RPBE//rev-vdW-DF2 predicts that the α-hydrogen elimination Ru(C2H5)Cp(CO)2* → Ru(CH3CH)Cp(CO)2* + H* over Ru(10-15) precovered with 4.1 C2H5 per nm² (slab cell with a surface area of 1.69 nm²) (remark: it binds differently on the clean surface) has a coverage-induced shift of the transition-state energy from its clean-surface value, both relative to the gas phase of 1.60 eV. HSE06 ΔSCF on r²SCAN geometries predicts that Al on C's site in 4H-SiC (P63mc) (4H polytype, charge -1, on the C site with 4 Si at 1.89 Å, atom: Al with 4 Si at 2.17 to 2.18 Å, part of the defect) (remark: such values missed their lab check, which had only other elements; metastable, as the same atoms form a lower defect) has an Al 2p XPS chemical shift vs. Al on the Si site (q = -1) of -3.10 eV. r2SCAN predicts that an O atom (bonded to 2 In and 2 Ga; to 2 In and 1 Ga without the defect; 3.30 Å from the defect) at an O vacancy holding one H (charge -1; as H on metal; the missing O was bonded to 2 In and 1 Ga; nearest metals In at 1.9 Å, In at 2.1 Å, Ga at 2.4 Å, Ga at 3.3 Å and Ga at 3.4 Å) in a-InGaZnO (In:Ga:Zn = 3:2:1) (remark: not checked against measurements; a learned potential made the glass; it may ionize in a larger cell; metals trap two of the electrons, and in HSE06 such forms are almost never as stable as charge +1; without the cell's charged background, about 0.2 eV higher per unit of positive charge; with the core hole its sign may differ) has an initial-state O 1s core-level shift (CLS) from the mean O binding energy in the defect-free film of -0.12 eV and an O 1s binding energy shift without final-state effects, relative to the same atom in the absence of the defect of 0.03 eV. LAK on r²SCAN geometries predicts that an O atom (bonded to 1 In, 1 Ga and 1 Zn; to 2 In, 1 Ga and 1 Zn without the defect; 3.57 Å from the defect) at an O vacancy with one H 2.7 Å away (charge -1; as H on metal; the missing O was bonded to 1 Ga and 2 Zn; the metals nearest to the vacant site are Ga at 1.4 Å, Zn at 1.8 Å, Ga at 2.9 Å, Zn at 3.4 Å and Ga at 3.7 Å) in amorphous InGaZnO4 of low density (5.53 g/cm³) (remark: such values missed their lab check; a learned potential made the glass; metals trap two of the electrons, and in HSE06 such forms are almost never as stable as charge +1) has a ¹⁷O quadrupole coupling C_Q (eQV_zz/h) of 3.57 MHz. DD-r²SCAN gives the Sc–vacancy complex (Sc_Hf–V_O) in monoclinic hafnium dioxide (P21/c) (at the O site with 4 Hf neighbors (average distance 2.20 Å), spin moment 0 μB in the -1 charge state and 1 μB in the -2 charge state) (remark: the pair isn't bound at some charges) a (1-/2-) charge transition level above the VBM of 6.07 eV and a (1-/2-) charge transition level below the CBM of 0.51 eV. r²SCAN+rVV10 predicts that Ta adatom on freestanding pristine h-BN monolayer, biaxially stretched by 6% (at its adsorption site) has a Q_B(Ta) of 0.61 e, an atomic moment of tantalum by Hirshfeld analysis of 2.47 Bohr magnetons, a spin moment of the whole cell (N↑ − N↓) of 3 Bohr magnetons, a shortest Ta-B distance of 2.20 Å and a shortest Ta-N distance of 2.39 Å. r²SCAN+rVV10 predicts that the reaction Al-O-H* + Sn(NMe2)4 → Al-O-Sn(NMe2)3* + HNMe2 (next cycle's ligand exchange; following O-H* + AlMe3 → O-AlMe2* + CH4 and then O-AlMe2* + H2O → O-AlMe(OH)* + CH4 and then O-AlMe(OH)* + H2O → O-Al(OH)2* + CH4; the grafted Al is bonded to one O and one OH of the surface) on α-cristobalite SiO2(101) surface with 4.9 single silanol groups/nm² (A_cell = 1.63 nm²) (remark: the starting surface has a lower form) has an equilibrium length of the product's newly created Sn-O bond of 1.98 Å. r2SCAN predicts that an O atom (bonded to 1 Ga and 2 Zn; 2.76 Å from the defect) at an O vacancy holding two H (charge +2; as one H on metal and a hydroxyl; the missing O was bonded to 1 Ga and 3 Zn; nearest metals Ga at 1.7 Å, Zn at 2.1 Å, Zn at 2.3 Å, Zn at 2.9 Å and Ga at 3.4 Å) in amorphous Ga-Zn-O with Ga:Zn = 1:2 (remark: such values missed their lab check; a learned potential made the glass) has a ¹⁷O quadrupole coupling C_Q (eQV_zz/h) of 3.33 MHz and a quadrupolar asymmetry of 0.40. r²SCAN on HSE06 geometries predicts that an Ir atom occupying a Zr lattice site in monoclinic zirconium oxide (charge +3, spin 2, about C1 symmetry, nucleus: O with 1 Ir at 1.98 Å and 3 Zr at 2.21 to 2.46 Å, 1.98 Å from the atom with the most spin) has a C_Q(¹⁷O) of -4.51 MHz and a Voronoi atomic spin population ρ of 0.151 electrons. r2SCAN predicts that InAlP2 (P-4m2) with Cd on 3.12% of the In sites (3.4×10²⁰ cm⁻³) (ordered alloy, periodic array of neutral dopants, at the undoped r2SCAN lattice, no spin-orbit coupling) (remark: not checked against measurements) has a number of free holes per dopant atom of 1. optB88-vdW//rev-vdW-DF2 predicts that the conversion of adsorbed HCOOH to adsorbed HCOO plus adsorbed hydrogen on Rh(211) covered beforehand by 1.7 hfac per nm² (1.78 nm² cell, hfac: hexafluoroacetylacetonate) (remark: the same calculation in rev-vdW-DF2 missed its lab check on clean surfaces' barriers; the layer has a lower arrangement that the search missed; the search may have missed a lower arrangement of the layer; any barrier to entering the layer is left out) has an E_TS − E(gas-phase reactant) of -0.62 eV. TASK predicts that V_O defect in the interface region of HfSiO4 on Si(001) (interface 1: HfSiO4/top Si(001) face, depth into amorphous HfSiO4: 7.1 Å, site coordination: 2 Hf + 1 Si) (remark: one site in one model; a nearby site is lower; a lower state of another sort isn't counted; not converged with the cell's size; a lower structure may be missing; the same calculation in HSE06 missed its lab check) has a Hubbard U of the defect level, U_eff, with q = +1 as the middle charge state of -1.74 eV. HSE06 on r²SCAN geometries predicts that bulk InSb (F-43m) in which 6.25% of the antimony sites are occupied by selenium (impurity density 9.0×10²⁰ cm⁻³) (neutral dopants in a periodic supercell, lattice constants fixed at the undoped r2SCAN+rVV10 values, without SOC) (remark: this method missed its lab check; the sampled k-points may miss some valleys) has an electron conductivity effective mass of 0.213 mₑ and an unscreened Drude plasma energy of 2.41 eV. G0W0@ωB97X-D3(BJ)//ωB97X-D3(BJ) gives gaseous WEtF5 (name: ethylpentafluorotungsten) (remark: not checked against measurements) an ionisation energy of occupied level 13, counted from the highest, degenerate levels grouped of 18.1 eV, an ionisation energy of occupied level 14, counted from the highest, degenerate levels grouped of 18.6 eV, an ionisation energy of occupied level 15, counted from the highest, degenerate levels grouped of 21.1 eV, an ionisation energy of occupied level 16, counted from the highest, degenerate levels grouped of 24.9 eV, an ionisation energy of occupied level 17, counted from the highest, degenerate levels grouped of 36.5 eV and an ionisation energy of occupied level 18, counted from the highest, degenerate levels grouped of 37.4 eV. transition-state theory on RPBE//r²SCAN+rVV10 predicts that the reaction N2H4(g) + H* → N2H3* + H2(g) (exchange with a surface group; the molecule's H atom bonds to the surface group's H atom, and the rest of the molecule stays on the surface) at a surface In atom on H-terminated InN(0001) (3/4 ML H, 1.30 nm² supercell) (remark: not checked against measurements; other bonds change too) has a lg(k/s⁻¹), adsorbed state → TS, at 400 °C of 7.9, a lg(k/s⁻¹), adsorbed state → TS, at 550 °C of 8.9 and a lg(k/s⁻¹), adsorbed state → TS, at 700 °C of 9.6. HSE06-D3(BJ) on r²SCAN+rVV10 geometries predicts that a bilayer of PtSSe (S-Pt-Se from the bottom) in AbC BcA stacking (sites lettered from the bottom, anions in capitals) (remark: not checked against measurements; sensitive to the layer spacing, which this method didn't relax) has a stacking energy relative to AbC AbC of 67.51 meV per unit cell. r²SCAN on HSE06 geometries predicts that the N–S complex (N_O–S_O) in zinc monoxide (charge 0, spin 1/2, about Cs symmetry, nucleus: O with 4 Zn at 1.96 to 1.98 Å, 6.26 Å from the atom with the most spin, mean of 2 alike) has a C_Q(¹⁷O) of -0.69 MHz and a Voronoi atomic spin population ρ of 0.009 electrons. RPBE//rev-vdW-DF2 predicts that the reaction [CH3][N]1[SiH]2[N]([CH3])[C]12[CH3]* → cyclo[C(CH3)N(CH3)SiHN(CH3)]* on Co(0001) (remark: not checked against measurements) has a Δ_rE for separately adsorbed species of 1.20 eV. r²SCAN ΔSCF on r²SCAN+rVV10 geometries gives an N atom (in C4H13N2OSn; bonded to 2 C and Sn) of the adsorbed product of the step O-Sn(NMe2)3* + H2O → O-Sn(NMe2)2(OH)* + HNMe2 (earlier: Sn(NMe2)4 binds at O-H and loses NMe2 as HNMe2) on β-phase Ga2O3 (010) facet with a hydroxyl layer of 5.8 terminally bound and 5.8 bridge-bonded OH per nm² (adsorbed at a surface density of 0.73 × 10¹⁴ per cm²) (remark: its lab check passed, but had no case like this; the product may have lower forms) a N 1s BE (vs. E_vac of the adsorbate-free surface, one-point calibration to experiment) of 403.10 eV. collision-limit rate theory on CCSD(T)//ωB97X-D3(BJ) gives the gas-phase reaction RuH2Cl2 + H2 → RuH3Cl + HCl (remark: the same calculation in ωB97M-V missed its lab check on rates; no saddle was found, and the real rate may be far lower; a species has a lower, rearranged form; the pair may lose H2 instead; needs a change of spin, so may be far slower; a species is a high-lying singlet, not what would really form) an upper limit on log10 of the high-pressure limiting rate coefficient in cm³ molecule⁻¹ s⁻¹ for the singlet channel at 100 °C of -23.0, an upper limit on log10 of the high-pressure limiting rate coefficient in cm³ molecule⁻¹ s⁻¹ for the singlet channel at 200 °C of -19.9, an upper limit on log10 of the high-pressure limiting rate coefficient in cm³ molecule⁻¹ s⁻¹ for the singlet channel at 300 °C of -17.8 and an upper limit on log10 of the high-pressure limiting rate coefficient in cm³ molecule⁻¹ s⁻¹ for the singlet channel at 400 °C of -16.4. r2SCAN gives a dangling bond on a Ga atom back-bonded to two As and one O, near the interface between Al2O3 and In0.5Ga0.5As(001) terminated by cations (0.5 Å into the In0.5Ga0.5As from interface 1, the upper cation-terminated (001) face of In0.5Ga0.5As against Al2O3, total charge 0, reaction: Ga• + HF → Ga-F + H) (remark: one path at one site in one model; the released atom ends up bonded, not free; an end point may not be fully relaxed; more than one step, with one saddle converged; the path dips below its start; the reactants have a lower arrangement; not checked against measurements) a forward activation energy of 0.62 eV. HSE06 gives interstitial O near the interfaces of the ZrO2/SiO2/Si(001) structure (2.4 Å into the amorphous SiO2 from interface 3, the second interface of SiO2 with ZrO2, bonded to 2 Si at charge 0, bonded to 2 Si at charge -2, Fermi level at the VBM of Si, against O2 molecules) (remark: one site in one model; the defect moves or rebonds away from this site; not converged with the cell's size; not checked against measurements) a defect formation energy in charge state -1 of 0.70 eV. r²SCAN+rVV10 predicts that GaEt3 adsorbed on θ-TaN(0001), with a full layer of NH in the places of the next N (molecular adsorbate, areal density 1.12 nm⁻²) (remark: not checked against measurements; an idealized termination) has an adsorption energy E_ads (negative = exothermic) of -0.87 eV. RPBE on rescaled rev-vdW-DF2 geometries gives Cl in a subsurface interstitial site below the mixed Si–Ti terminated (131) face of C54-phase TiSi2 (axes chosen so that a < b < c, 1.4 chlorine atoms per square nanometre, most stable site 2.15 to 4.3 Å down) (remark: the same calculation in rev-vdW-DF2 missed its lab check on pure metals; a host atom moved far off its site; metastable, as a structure with a displaced host atom lies over 1 eV lower) a reaction energy for HCl(g) → Cl(absorbed) + ½ H2(g) (negative if exothermic) of 4.97 eV and a ΔE relative to on-surface Cl of 6.63 eV.